First-principles data

PBEsol gives As2HgO7Sr [P-1, #2] a theoretical largest energy gap near the Fermi level of 1.546 eV and a theoretical energy gap between occupied and unoccupied states of 1.546 eV.
WC predicts that Si substituting for Ga (site 3 of 7) in InGa7P8 [R3m] (1 in 21) has a theoretical largest energy gap near the Fermi level of 0.638 eV and a theoretical energy gap between occupied and unoccupied states of 0.000 eV.
HSE06 predicts that Ba2CrFO3 [P4/nmm, #129] has a theoretical largest energy gap near the Fermi level of 3.489 eV, a theoretical energy gap between occupied and unoccupied states of 3.489 eV and a largest local spin magnetic moment μ_spin of 2.505 μB.
r2SCAN+rVV10 predicts that a Cl_Te center in CaCuLaSe2Te [Cmcm, #63] (1 out of 6) has a theoretical largest energy gap near the Fermi level of 1.185 eV and a theoretical energy gap between occupied and unoccupied states of 0.000 eV.
HISS predicts that a Cu_Sc center (site 2 of 2) in S3Sc2 [Fddd, #70] (1 out of 16) (remark: doubtful: the moment doesn't fit the electron count, so bands are partly filled on this k-mesh) has a theoretical largest energy gap near the Fermi level of 1.237 eV, a theoretical energy gap between occupied and unoccupied states of 0.000 eV, a total spin magnetic moment of the cell of 1.751 μB and a largest local spin magnetic moment μ_spin of 0.536 μB. When undoped S3Sc2 (Fddd) is measured, the band gap is 2.78 eV.
HSE06 predicts that a Te_Ga center in hexagonal GaInO3 [P6_3/mmc, #194] (doped with 25% tellurium) has a theoretical largest energy gap near the Fermi level of 1.572 eV and a theoretical energy gap between occupied and unoccupied states of 0.000 eV. Measurements on undoped GaInO3 (β-Ga2O3 type, C2/m) find a band gap of 3.3 eV (approximate).
r2SCAN predicts that BeCdSi2As4 [I-4] has a theoretical largest energy gap near the Fermi level of 1.441 eV and a theoretical energy gap between occupied and unoccupied states of 1.441 eV.
HSE06 gives a sheet of LaAt3 a theoretical largest energy gap near the Fermi level of 2.691 eV and a theoretical energy gap between occupied and unoccupied states of 2.691 eV.